formula  symmetry  case  method  remark  E_form [eV atom⁻¹]  expt.
Co3Al9Si  P63/mmc, hexagonal  -  DFT-PBE  -  -0.36  -
In7AlSb7As  Pm  -  PET-OMat-S (machine-learned potential)  -  -0.12  -
ordered InP0.5As0.5  F-43m, cubic  -  PBE+rVV10L  doubtful: it includes the strain energy of another functional's geometry  -0.19  -
YGa2Al3N6  Cm  -  DFT-PBE  -  -0.97  -
ordered W0.5Mo0.5S2  P-3m1, trigonal  -  PET-OMat-S (machine-learned potential)  doubtful: it includes the strain energy of another functional's geometry  -0.84  -
AgPt7  Fm-3m, cubic  -  PET-OMat-S (machine-learned potential)  -  -0.01  -
TaW2Mo  C2/m, monoclinic  ordered, space group C2/m, 67% unlike pairs  PET-OMat-S (machine-learned potential)  -  -0.09  -
ordered W0.6Mo0.4C  Cm, monoclinic  -  DFT-PBE  doubtful: it includes the strain energy of another functional's geometry  -0.20  -
Co2NiSi6  P-3m1, trigonal  -  MS2  doubtful: it includes the strain energy of another functional's geometry  -0.27  -
LaYNi2Se6  P4/mmm, tetragonal  -  DFT-PBEsol  doubtful: it includes the strain energy of another functional's geometry  -0.83  -
Sr2ZrSnO6  P4mm  -  BLYP  -  -2.86  -
CdGeS2  I4/mcm  -  DFT (LDA)  doubtful: it includes the strain energy of another functional's geometry  -0.11  -
CaAgScN2  R3m, rhombohedral  -  DFT-PBE  doubtful: it includes the strain energy of another functional's geometry  -0.45  -
FeRu3Zn2Pb2  I4mm, tetragonal  -  DFT (LDA)  doubtful: it includes the strain energy of another functional's geometry  0.42  -
antiperovskite MgCNi3  -  -  LAK  doubtful: it includes the strain energy of another functional's geometry  -0.03  -
CaSnPb2  P4/mmm  -  DFT-PBEsol  -  -0.40  -
ordered Al0.5In0.5N  P2/m, monoclinic  ordered, space group P2/m, 67% unlike pairs  DFT-PBEsol  -  -0.36  -
BiSbSe2Te  R3m, rhombohedral  -  PBEsol+D3  -  -0.26  -
NbGe2  Fddd, orthorhombic  -  DFT (r2SCAN)  doubtful: it includes the strain energy of another functional's geometry  -0.29  NbGe2 (P6222): formation enthalpy = -20.8 kcal/mol (298 K)
Ba2LaAu3O6  P4/mmm, tetragonal  -  PW91  doubtful: it includes the strain energy of another functional's geometry  -1.52  -
ordered Ga0.5Al0.5P0.5Sb0.5  R3m, rhombohedral  -  DFT-PBE  -  -0.26  -
RbCsCuBr4  I-4m2, tetragonal  -  revPBE  doubtful: it includes the strain energy of another functional's geometry  -1.05  -
BN  Fmm2  -  MACE-MPA-0 (machine-learned potential)  doubtful: it includes the strain energy of another functional's geometry  -1.33  BN (hexagonal, P63/mmc): formation enthalpy = -254.4 kJ/mol (298 K)
MnFePtNi  Pmmm, orthorhombic  -  DFT-PBEsol  -  -0.17  -